Sr4GeTeI2 [P2/m], neutral Ge-on-I antisite (site 1 of 2), 32-atom cell, from the pure elements; DFT (LDA) (remark: doubtful: it includes the strain energy of another functional's geometry); formation energy: 3.95 eV
Cd2SeS [P-4m2]; Stillinger-Weber (force field); atomic volume: 26.2 Å³ per atom
LiCuAg2Cl4 [I-42m]; r²SCAN0 (remark: doubtful: it includes the strain energy of another functional's geometry); formation energy referenced to the I-42m phases of LiAg3Cl4 and LiCu3Cl4: 5.419 meV atom⁻¹
MnP-type molybdenum monoarsenide; DFT-r2SCAN; D(E) averaged from about 0.4 eV below to about 0.4 eV above EF: 0.604 states/eV per atom; polycrystalline shear modulus in the Voigt-Reuss-Hill approximation: 87.28 GPa; VRH Young's modulus: 225.2 GPa; Voigt-Reuss-Hill Poisson ratio ν_VRH: 0.290; polycrystalline longitudinal elastic wave velocity vl: 5.818 km/s; transverse elastic wave velocity in the polycrystal: 3.163 km/s
InSnSb [P63mc], (11-20)-oriented surface, d_slab = 6.4 Å; DFT-PBEsol; WF: 4.01 eV
NaHgBiF6 [P3], neutral F interstitial, 27-atom cell; TASK; net spin magnetic moment per cell: 1 Bohr magnetons; largest local magnetic moment (spin contribution): 0.624 Bohr magnetons
Cd2HgSeTe2 [Cm], (010)-oriented surface, d_slab = 6.8 Å; DFT-PBEsol; electron affinity χ: 4.01 eV
MoRh2Cu [I4/mmm], neutral Cu-on-Rh antisite defect (CuRh), 32-site supercell; DFT-r2SCAN; mean radial shift ⟨Δr⟩ of the defect's first neighbours (negative if inward): -0.013 Å; maximum host-atom displacement Δr_max: 0.046 Å
CdAs2 (cadmium diarsenide) [P41212], (001)-oriented surface, d_slab = 20.6 Å; DFT-HSE06; surface energy per unit area: 0.30 J/m^2
zinc orthosilicate-II, As on the Zn site (AsZn), 1/8 substitution; DFT-PBEsol; substitution energy E_sub: 3.80 eV
tetragonal H6PNO4, Ge on the P site (GeP), 1/4 substitution; DD-RSH-CAM (remark: doubtful: the run may have ended in a false, metastable or unconverged electronic or spin state); calculated largest eigenvalue gap in the neighborhood of the Fermi level: 6.492 eV; calculated energy separation between the highest filled and lowest empty states: 0.000 eV [experimental value: undoped H6PNO4 (I-42d): optical gap 6.8 eV (approximate one-photon absorption edge)]
YScZn6 [P4/mmm], Li on the Zn site (LiZn) (next to 2 Sc, 2 Y and 10 Zn), 1/24 substitution; DFT-PBEsol; D(E) averaged from about 0.4 eV below to about 0.4 eV above EF: 0.290 states/eV per atom